First-principles data

DFT-r2SCAN gives Cr₃Gd₂O₁₂ in Pba2 a calculated Eg of 2.48 eV.